compound, symmetry, system, functional, calculated bandgap energy [eV], observed
calcium stannate, Imma, -, HSE06 hybrid DFT, 3.97, "CaSnO3 (orthorhombic perovskite, Pnma): band gap = 4.4 eV"
HfPtPdCu, I-4m2, "+2.4% biaxial strain in the (001) plane, other dimensions held", HSE06 hybrid DFT, 0.00, -